formula; system; functional; remark; result
low-cristobalite SiO₂(101) (single-silanol coverage: 4.9 nm⁻²); "band of the C-C stretch of CH2 bonded to two C (mixed with the rock of CH2 bonded to two C; the 2nd highest in wavenumber of 4 such; one mode per cell) at the reacting site after the step O-H* + Ir(EtCp)(cod) → O-Ir(cod)* + EtCpH (cod = 1,5-cyclooctadiene), simulation cell of 1.6 nm²"; PBEsol; "not checked against measurements; another conformer than in r2SCAN+rVV10; the product may have lower forms; rough, from few k-points"; infrared intensity per cell, sum of the two in-plane polarizations 7.0 km/mol
otherwise H-passivated (110) surface of Si; band of the bend of SiH bonded to three Si (4 modes per cell) at the reacting site before the step Cl* + H* → HCl(g) (at two bonded surface atoms (Si-Cl and Ge-H)), simulation cell of 1.3 nm²; rev-vdW-DF2; not checked against measurements; IIR per cell (E ⊥ surface) 1.7 km/mol
hydroxylated m-HfO₂(1̄11) with 2.3 terminal and 2.3 bridging OH groups per nm²; "band of the antisymmetric Hf-O stretch of O bonded to C and two Hf (mixed with the symmetric Hf-O stretch of OH bonded to two Hf; one mode per cell) at the reacting site after the step O-H* + Hf(OMe)4 → O-Hf(OMe)3* + MeOH, simulation cell of 1.3 nm²"; r²SCAN+rVV10; "not checked against measurements; the product may have lower forms; less sure, as it couples to atoms that were held"; IIR per cell (E ⊥ surface) 23 km/mol
bare Ru(0001); "band of the antisymmetric N-C stretch of CH3 bonded to N (mixed with the rock of CH3 bonded to N; the 2nd highest in wavenumber of 3 such; one mode per cell) at the reacting site after the step Ti(NMe2)4 → Ti(NMe2)3* + NMe2*, 1.0 nm² cell"; r²SCAN+rVV10; "not checked against measurements; the product may have lower forms"; IIR per cell (E ⊥ surface) 0.4 km/mol
amorphous Si3N4 with 4.3 NH2 and 4.3 NH per nm²; "band of the antisymmetric Si-C stretch of CH3 bonded to Si (mixed with the antisymmetric Si-N stretch of N bonded to three Si; the higher in wavenumber of 2 such; one mode per cell) at the reacting site after the step N-H* + SiMe3(NMe2) → N-SiMe3* + HNMe2, 1.2 nm² cell"; PBEsol; "not checked against measurements; one small patch, and a learned potential made the glass; the product may have lower forms; less sure, as it couples to atoms that were held; rough, from few k-points"; infrared intensity per cell, sum of the two in-plane polarizations 130 km/mol
a-InGaZnO₄ surface at a coverage of 6.9 OH/nm²; band of the umbrella of CH3 bonded to Al (2 modes per cell) at the reacting site after the step O-H* + AlMe3 → O-AlMe2* + CH4, simulation cell of 1.2 nm²; PBEsol; "not checked against measurements; one small patch, and a learned potential made the glass; the product may have lower forms; rough, from few k-points"; infrared intensity per cell, sum of the two in-plane polarizations 67 km/mol
bare Mo(110); "band of the in-plane vibration of H bonded to three Mo (mixed with the up-and-down vibration of H bonded to three Mo; 2 modes per cell) at the reacting site after the step SiH4 → SiH3* + H*, 1.1 nm² cell"; r²SCAN+rVV10; "not checked against measurements; the product may have lower forms"; IIR per cell (E ⊥ surface) 0.1 km/mol